Simulation summary

HSE06 on r²SCAN+rVV10 geometries predicts that a 4-layer stack of GaS in AbbA BccB AbbA BaaB stacking (sites lettered from the bottom, anions in capitals) (remark: not checked against measurements) has a calculated band gap of 2.56 eV. RPBE ΔSCF on r²SCAN+rVV10 geometries gives a Cl atom (in Cl3Hf; bonded to Hf) of the adsorbed product of the step HfCl4 → HfCl3* + Cl* on bare Ta(110) (coverage 0.81 per nm²) (remark: its lab check passed, but had no case like this; the product may have lower forms; a charge-transfer final state, so the main line may lie higher) a core-level Cl 2p3/2 binding energy (from the Fermi level, calibrated to one measured line) of 198.90 eV. harmonic transition-state theory on r²SCAN+rVV10//rev-vdW-DF2 gives the reaction ScCp2Cl* → ScCpCl* + (Cp)* on Al/Sc-terminated Al3Sc(111) precovered with 2.5 (Cp) per nm² (in-plane cell area 2.03 nm²) (remark: the same calculation in rev-vdW-DF2 missed its lab check on clean surfaces' barriers; an adsorbed state may be short-lived; the path may rise further; a lower path may have been missed; only an estimate, as no saddle converged; may be too fast, as any rise to the separated fragments isn't counted; DFT didn't follow the whole path) a log10 of the forward rate constant in s⁻¹ (200 °C) of -1.4, a log10 of the forward rate constant in s⁻¹ (300 °C) of 1.1 and a log10 of the forward rate constant in s⁻¹ (400 °C) of 2.9. r²SCAN predicts that an O atom (bonded to 2 Ga and 1 Zn; 3.42 Å from the defect) at an O vacancy with one H 2.2 Å away (charge -1; as H on metal; the missing O was bonded to 2 Ga and 1 Zn; the metals nearest to the vacant site are Ga at 1.2 Å, Zn at 1.9 Å, Ga at 2.4 Å, Ga at 2.7 Å and Zn at 3.1 Å) in amorphous Ga-Zn oxide (Ga:Zn = 2:1) (remark: such values missed their lab check; a learned potential made the glass; metals trap two of the electrons) has a quadrupole coupling C_Q of ¹⁷O of 6.29 MHz and a field-gradient asymmetry η of 0.55. r²SCAN+rVV10 on rescaled rev-vdW-DF2 geometries predicts that one Sc atom in Ti(0001) (substitutional site, top surface layer) (remark: the same calculation in rev-vdW-DF2 missed its lab check on pure metals; magnetic, but relaxed without spin) has a substitution energy (Sc taken from solid Sc, Ti returned to solid Ti) of -0.42 eV and a segregation energy (from the like site 4.5 Å deep, negative if this site is favored) of -0.66 eV. r²SCAN gives the complex formed by H at an interstitial site and a La dopant on a Zr site in ordered Hf0.5Zr0.5O2 (Pc) (polar o-phase, (001) planes stacked Hf/Zr/Hf/Zr, q = 0) (remark: such values missed their lab check) an initial-state O 1s binding-energy shift from the perfect crystal (one atom 3.1 Å from the defect's centre) of -0.02 eV, an initial-state O 1s binding-energy shift from the perfect crystal (one atom 3.2 Å from the defect's centre) of -0.04 eV, an initial-state O 1s binding-energy shift from the perfect crystal (mean over 2 atoms 3.5 Å from the defect's centre) of -0.18 eV, an initial-state O 1s binding-energy shift from the perfect crystal (one atom 3.6 Å from the defect's centre) of -0.02 eV, an initial-state O 1s binding-energy shift from the perfect crystal (one atom 4.7 Å from the defect's centre) of 0.18 eV and an initial-state O 1s binding-energy shift from the perfect crystal (one atom 4.9 Å from the defect's centre) of 0.24 eV. PBEsol on HSE06 geometries gives a Co dopant on a Sn site in rutile SnO2 (P4_2/mnm) (charge 0, spin 1/2, about D2h symmetry, nucleus: Co with 6 O at 1.91 to 1.93 Å, part of the defect and with the most spin) (remark: not checked against measurements) a quadrupole coupling eQVzz/h of ⁵⁹Co of -105 MHz. RPBE predicts that a single Bi adatom at an A step (with a square microfacet) of Cu(111) has an energy at the step's foot relative to the terrace of -0.693 eV. PBE0-D4//rev-vdW-DF2 predicts that solid In(tBu)3 (molecular crystal, sp. gr. P21/c, Z(primitive) = 4) (remark: the same calculation in rev-vdW-DF2 missed its lab check on differences between like compounds) has a sublimation enthalpy at 298 K of 75.0 kJ/mol. HSE06 on r²SCAN geometries predicts that nitrogen-doped CdTe (F-43m) with a dopant concentration of 9.0×10²⁰ atoms/cm³ (6.25% of the tellurium replaced) (neutral dopants in a periodic supercell, lattice constants fixed at the undoped r2SCAN+rVV10 values, without SOC) (remark: not checked against measurements) has a Fermi level below the valence band edge of 0.182 eV and a Fermi level below the conduction band edge of 1.372 eV. r²SCAN gives the 19 O atoms (those within 4 Å of the defect) at an O vacancy with one H 3.6 Å away (charge -1; as H on metal; the missing O was bonded to 4 Zn; the metals nearest to the vacant site are Zn at 1.6 Å, In at 1.6 Å, Zn at 1.9 Å, Zn at 3.3 Å and Zn at 3.5 Å) in In-Ga-Zn oxide (amorphous, 1:3:6 metal atomic ratio) (remark: not checked against measurements; a learned potential made the glass; metals trap two of the electrons, and in HSE06 such forms are almost never as stable as charge +1; without the cell's charged background, about 0.2 eV higher per unit of positive charge) a mean initial-state O 1s binding-energy shift (relative to the same atoms without the defect) of -0.01 eV. rev-vdW-DF2 predicts that a single Sn adatom on a free monolayer of MoS2, with one top S in 16 missing (unreacted with the surface) (remark: the same calculation in r2SCAN+rVV10 missed its lab check; the program warned about an electronic state) has a binding energy against the free atom (positive if bound) of 3.35 eV. r²SCAN gives a free-standing 1.01 nm diameter [110] nanowire of CoSi2 (Fm-3m) (24 atoms per repeat, as Co8Si16) (remark: magnetic here, unlike the bulk, perhaps spuriously; another spin state competes) a net sum of the atomic magnetic moments (per 24-atom cell) of 0.15 μB. rev-vdW-DF2 gives Mo–ring bond cleavage on Si-terminated Mo5Si3(110) (Mo(cyclo[CCHCHCHCHCH])(C6H6)* → Mo(C6H6)* + cyclo[CCHCHCHCHCH]*) (remark: this method puts whole depositions too far uphill) a reaction energy (each species adsorbed separately) of -0.61 eV. rev-vdW-DF2 gives an ordered monolayer of the phosphonic acid C4H11O3P (R-PO(OH)2 → RPO3H* + ½ H2, R = butyl) on pristine (111) facet of Rh (4.6 molecules per square nanometre, with 2 in the computational cell) a number of gauche bonds in the tails of 0 per cell, a mean number of bonds to the surface of 2 per molecule and a mean bond length from the molecule's O to the surface's Rh of 2.12 Å. BEEF-vdW on rev-vdW-DF2 geometries predicts that an ordered monolayer of the sulfonic acid C6H6O3S (R-SO3H → RSO3* + H*, R = phenyl, H* on a surface anion) on bare MgO(100) surface (remark: this kind of calculation missed its lab check) has a packing density with the lowest energy per molecule (out of 3.25, 3.79 and 4.55) of 3.79 molecules/nm². r²SCAN+rVV10 with HSE06 band edges predicts that a Pb dopant on a Mo site in 2H-MoSe2 (remark: such peaks were too low in GaN) has an emission peak if radiative (electron capture at charge 0) of 0.81 eV. HSE06 on r²SCAN geometries predicts that a Zn atom (bonded to 3 O; to 4 O without the defect; 1.51 Å from the defect) at an O vacancy (charge 0; the missing O was bonded to 4 Zn; nearest metals Zn at 1.5 Å, Zn at 1.8 Å, Zn at 1.9 Å, Zn at 2.5 Å and Zn at 3.3 Å) in amorphous Ga-Zn oxide (Ga:Zn = 1:5) (remark: such values missed their lab check; a learned potential made the glass) has a quadrupole coupling C_Q of ⁶⁷Zn of -16.2 MHz. r²SCAN predicts that a Zn atom (bonded to 4 O at 1.87 to 2.28 Å) in amorphous Ga-Zn-O with Ga:Zn = 1:1 (melt-quench model no. 4, without defects) (remark: such values missed their lab check; a learned potential made the glass) has a quadrupole coupling C_Q of ⁶⁷Zn of 37.2 MHz and a field-gradient asymmetry η of 0.71. HSE predicts that the complex formed by an Al-site vacancy and a C dopant on an Al site in sapphire (Al2O3) (charge 0, spin 1, about C1 symmetry, nucleus: Al with 6 O at 1.81 to 2.05 Å, 10.75 Å from the atom with the most spin) (remark: the ground state is unsure) has a quadrupole coupling eQVzz/h of ²⁷Al of 5.63 MHz, a field-gradient asymmetry η of 0.06, a net spin on the atom (in its Voronoi cell) of -0.007 electrons, a net s spin on the atom (in its PAW sphere) of -0.002 electrons, a net p spin on the atom (in its PAW sphere) of -0.004 electrons and a net d spin on the atom (in its PAW sphere) of -0.001 electrons. r²SCAN+rVV10//rev-vdW-DF2 predicts that NH2* decomposition into NH* and H* on molybdenum (321) precovered with 14.4 NH nm⁻² (in-plane cell area 1.11 nm²) (remark: the same calculation in rev-vdW-DF2 missed its lab check on clean surfaces' barriers; the barrier may be too high, as the path starts above the reactants' lowest state; the layer rearranges into a higher form than its reference, and a lower one may exist; the search may have missed a lower arrangement of the layer) has an activation barrier from the adsorbed reactant of 1.79 eV, a reverse activation barrier from the separately adsorbed products of 1.67 eV and an energy of the transition state less that on the clean surface, both relative to the gas of 1.12 eV. PBEsol ΔSCF on HSE06 geometries gives an O atom (bonded to 3 Zn at 1.96 to 2.04 Å and 1 In at 2.14 Å; 2.9 Å from the defect's centre; 2.8 Å into the amorphous InGaZn4O7 from the interface) at an O vacancy with added N (charge 0; spin moment 1 μB; 2.2 Å into the amorphous InGaZn4O7 from the interface) in a stack of amorphous Al2O3 on amorphous InGaZn4O7 (remark: atoms' shifts narrowly missed their lab check; one small model of the interface; the mean of any spin-split line) a core-level O 1s binding-energy shift (relative to the mean line inside the amorphous InGaZn4O7 without the defect) of -0.43 eV. r²SCAN gives an O atom (bonded to 3 Ga; 3.54 Å from the defect) at an O vacancy holding two H (charge 0; as two H on metals; the missing O was bonded to 3 Ga; nearest metals Ga at 1.7 Å, Ga at 1.9 Å, Ga at 2.3 Å, Ga at 3.3 Å and Ga at 3.4 Å) in amorphous Ga-Zn oxide (Ga:Zn = 5:1) (remark: not checked against measurements; a learned potential made the glass; with the core hole its sign may differ) an initial-state O 1s binding-energy shift (relative to its element's mean in the defect-free film) of -0.03 eV and an initial-state O 1s binding-energy shift (relative to the same atom without the defect) of -0.05 eV. r²SCAN+rVV10 with HSE06 band edges predicts that a Pd dopant on an Al site in ordered In0.75Al0.25As (P-43m) (ordered phase of the alloy) has a lowest stable charge of -1 e. r²SCAN gives a Cu dopant on an Y site in C-type Y2O3 (at the Y site with 6 O neighbors (average distance 2.28 Å), spin moment 1 μB in the +1 charge state and 2 μB in the 0 charge state, with the +1 charge state in a metastable structure) (remark: may be a broken-symmetry spin state; such values missed their lab check) an effective phonon energy (charge +1, along the +1/0 configuration coordinate) of 35 meV, a relaxation energy (charge 0, from the geometry of charge +1) of 0.89 eV, a Huang Rhys factor (charge 0, from the geometry of charge +1) of 21, an effective phonon energy (charge 0, along the +1/0 configuration coordinate) of 35 meV and an emission width at 0 K (electron capture at charge +1) of 0.51 eV. LC-ωPBE-D3(BJ)/SMD//B3LYP-D4 gives Ge(OH)3–SiH3 + H3O⁺(aq) (Ge–Si acid hydrolysis, SiGe cluster model) (3 additional explicit waters, etchant concentration 1 mol/L, direct mechanism with no adduct formation, alternative to the lowest-energy path located) (remark: this method missed its lab check; probably too high, as the hydronium must stay beside the bond; ωB97M-V's barriers for Ge and SiGe are far above those from measured etch rates) a Gibbs energy barrier at 25 °C (largest rise from the reactants or any minimum reached first) of 237.8 kJ/mol. ωB97M-V/SMD//B3LYP-D4 predicts that the aqueous cleavage of the Si-Ge bond of Si(GeH3)3-GeH3 (a cluster model of SiGe) by F⁻ with NH4⁺ (3 further explicit waters, etchant at 1 mol/L, its parts already together, associative path) (remark: this method missed its lab check; ωB97M-V's barriers for Ge and SiGe are far above those from measured etch rates) has a gas-phase electronic part of the Gibbs energy barrier at 25 °C of 51.2 kJ/mol, a continuum solvation part of the Gibbs energy barrier at 25 °C of 23.7 kJ/mol, a zero-point part of the Gibbs energy barrier at 25 °C of -11.3 kJ/mol, a thermal enthalpy part of the Gibbs energy barrier at 25 °C of -0.5 kJ/mol and an entropic (-TΔS) part of the Gibbs energy barrier at 25 °C of 57.4 kJ/mol. PBEsol molecular dynamics predicts that one impact of a neutral 50 eV Ar atom on GaN(0001) covered with ¾ Cl per top-layer Ga (normal incidence, impact parameter 1.42 Å to Cl (1.8 Å above the top) and 0.16 Å to Ga (0.1 Å below the top), slab at 0 K) (remark: not checked against measurements; one trajectory, not a mean) has a greatest depth of the Ar (below the host's highest atom, negative above it) of -0.82 Å and a greatest recoil energy of any of the slab's atoms of 14.66 eV. LDA on r²SCAN+rVV10 geometries predicts that an orthorhombic (Pca2_1) HfO2(001) ferroelectric capacitor with Ti-terminated TiN(111) electrodes at zero bias (8 cation planes thick, rock-salt TiN strained to fit the film, abrupt single-domain model, polarization counted from cubic fluorite, with 1/2 O removed and 1/2 N added for each outermost cation at its top interface, polarized toward the top interface) (remark: the same calculation in HSE06 missed its lab check; a band edge is near the Fermi level in r2SCAN+rVV10, so carriers may spill into the film; electrons in the film probably pin an interface's barrier) has an electron barrier (interface that the polarization points away from) of 0.82 eV, an electron barrier (interface that the polarization points toward) of 0.26 eV, a hole barrier (interface that the polarization points away from) of 3.44 eV and a hole barrier (interface that the polarization points toward) of 4.00 eV. PBEsol ΔSCF on r²SCAN geometries gives the complex formed by Li at an interstitial site and a Sc dopant on a Hf site in monoclinic HfO2 (P2_1/c) (charge 0, atom: O with 2 Hf at 2.05 to 2.12 Å, 1 Li at 2.09 Å and 1 Sc at 2.12 Å, 2.1 Å from the defect) (remark: such values missed their lab check) a core-level O 1s binding-energy shift (relative to the same site in the perfect crystal) of -0.22 eV and a core-level O 1s binding-energy shift (relative to the mean over O's sites in the perfect crystal) of -0.46 eV. RPBE//rev-vdW-DF2 predicts that the reaction SiH3CH3* → SiH2CH3* + H* on Si-terminated tetragonal MoSi2(112) precovered with 16.9 F per nm² (1.24 nm² cell) (remark: not checked against measurements; the surface itself rearranges; the layer rearranges into a higher form than its reference, and a lower one may exist; an adsorbed state may be short-lived; the layer has a lower arrangement that the search missed; may include a further rebuilding of the surface) has a reaction energy (each species adsorbed separately) of 1.20 eV. GGA-PBEsol predicts that the polar Pca2₁ phase of ZrO2 with 6.25 cat.% Ga and compensating vacancies on 1.56% of O sites (film orientation (001), biaxial strain -3%, one Zr30Ga2O63 SQS, switching path: uniform, via Pbcm, oxygen through the cation planes) (remark: the same calculation in r2SCAN+rVV10 missed its lab check; real films switch at far lower fields) has an intrinsic coercive field from the path's steepest slope (forward) of 12.3 MV/cm and an intrinsic coercive field from the path's steepest slope (backward) of 10.3 MV/cm.